Cu at the (10-12)[1-210] symmetric tilt grain boundary in hcp Ru, substituting on the most compressed Ru site, one solute atom per 0.69 nm²
functional: r2SCAN
remark: this method missed its lab check
segregation energy relative to a substitutional site in bulk Ru (negative = favorable segregation): -0.57 eV